We ran r2SCAN on Ta7N9 (20-21) in No. 150 and found that its surface energy γ is 2.12 J/m2.
We ran r2SCAN on ZrGa2Se2S2 (01-16) in No. 156 (remark: may be polar) and found that its surface energy γ is 0.50 J/m2.
We ran r2SCAN+D4 on Nb2S5 (11-21) in No. 150 (remark: perhaps lowered by a distortion) and found that its surface energy γ is 0.05 J/m2.
When BiLiTeI2 (10-13) in No. 156 is calculated with r2SCAN+rVV10 (remark: perhaps lowered by a distortion), the surface energy γ is 0.27 J/m2.